Calculated properties

Mn at an interstitial site in orthorhombic SrBi2Ta2O9 [Cmc21, no. 36] was studied in r²SCAN (remark: a lower state may be missing), where its Mn local moment for q = +1 (PAW sphere) equals 3.96 Bohr magnetons.

Within r²SCAN, Mn at an interstitial site in monoclinic ScAl7N8 [Cm, no. 8] (an ordered alloy) (remark: a lower state may be missing) is found to have a Mn local moment for q = +3 (PAW sphere) of 1.78 Bohr magnetons, a Mn local moment for q = +2 (PAW sphere) of 0.94 Bohr magnetons and a Mn local moment for q = -1 (PAW sphere) of 2.50 Bohr magnetons.